DFT results

We ran PET-OMat-S (machine-learned potential) on alpha-B [R-3m] ((0001) in-plane biaxial strain of -3%) and found that its energy relative to the unstrained cell is 23.19 meV/atom and its mean in-plane stress, positive in tension is -18.14 GPa.